DFT results

According to HSE, AgHg2BS4 (space group Pmn2_1) has a calculated direct band gap of 1.64 eV.